We ran DFT (r2SCAN) on one N atom replacing one O atom in a-InGaZnO4 at a reduced density of 5.24 g/cm³ (charge -1, as a nitride ion, with N bonded to Zn at 1.84 Å, Ga at 1.87 Å, In at 2.13 Å, In at 2.27 Å) (remark: a learned potential made the glass) and found that its highest harmonic wavenumber of the defect's atoms, with the host held is 746 cm-1 and its Bader charge of that N is -1.55 e.